First-principles data

Task: estimate the DFT-HSE06 result for Ag3K2CsC6 (space group C2/m) (at the lattice parameters of RbK2Ag3C6).
Answer: calculated VBM–CBM gap 3.6 eV

Q: What does WC give for CmPt2 (space group Fd-3m) (ε_[111] = +1%, uniaxial)?
A: The calculated VBM–CBM gap is 0.0 eV.

Task: estimate the DFT-r2SCAN result for WSi2 (space group Cmcm).
Answer: calculated VBM–CBM gap 0.0 eV
Experiment gives WSi2 (hexagonal, P6222) a band gap of 0.4 eV (film, resistivity vs temperature).

Task: estimate the N12-SX result for Hg5MgS2Te4 (space group P3m1).
Answer: calculated VBM–CBM gap 0.0 eV

Task: estimate the PBE0 result for CdNa2GeSe2Te2 (space group Fmm2).
Answer: calculated VBM–CBM gap 1.6 eV

Q: What does DFT-HSE06 give for FeNaRb2Br6 (space group Immm) (UUD spin structure)?
A: The calculated VBM–CBM gap is 2.4 eV.

Task: estimate the optPBE-vdW result for C6H4BrNO (space group P21) (pressurized to 2 GPa).
Answer: calculated VBM–CBM gap 0.8 eV

Q: What does DFT-r2SCAN give for PtZrHfS6 (space group P3m1)?
A: The calculated VBM–CBM gap is 0.8 eV.

Task: estimate the DFT-r2SCAN result for Cu2LuLaO5 (space group Cm) (ε_[010] = +2.4%, uniaxial).
Answer: calculated VBM–CBM gap 0.0 eV

Task: estimate the DFT-PBEsol result for Sc4YN5 (space group R-3m) (ε_[1-100] = -1%, uniaxial).
Answer: calculated VBM–CBM gap 0.0 eV

Task: estimate the HSE12s result for SnCo2Sc (space group P4/mmm) (P4/mmm ordering, 67% unlike pairs).
Answer: calculated VBM–CBM gap 0.0 eV

Q: What does TASK give for InScB2N4 (space group I-42m) (on the lattice of InGaB2N4)?
A: The calculated VBM–CBM gap is 2.8 eV.